First-principles data

Compound, Symmetry, System, Functional, Remark, Result
"(2×1)-reconstructed Si(100) surface with one Si–OH and one Si–H per dimer, all Si–OH on the same side of the row", -, "O atom (in OH; bonded to H, and to Si of the surface; donating an H bond to O) of reacted H2O2 (split into 2 × OH (on Si)), coverage 0.85 per nm²", PBEsol ΔSCF on r2SCAN+rVV10 geometries, not checked against measurements; other products may be lower, O 1s BE shift (ref. O bound to H and O in H2O2 gas) -4.40 eV
IGZO, P2/m, "V_In–H_i center, Ga and Zn ordered in rows, charge -2, on the In site with 6 O at 2.15 to 2.21 Å, atom: O with 1 Zn at 1.89 Å and 2 In at 2.06 Å, 2.4 Å from the defect", PBEsol ΔSCF on r2SCAN geometries, such values missed their lab check, O 1s BE shift referenced to the same crystallographic site in the pristine host -1.52 eV; ΔEB(O 1s) relative to the perfect-crystal O site average -1.76 eV